| crystal | space group | functional | mass per unit volume [g/cm3] | energy above the lowest-energy combination of other phases [meV atom⁻¹] | E_coh [eV per atom] | N(E_F) [per eV per atom] |
|---|---|---|---|---|---|---|
| RbLiN2 | Pmmm | r²SCAN | 2.48 | 210 | 3.04 | 0.36 |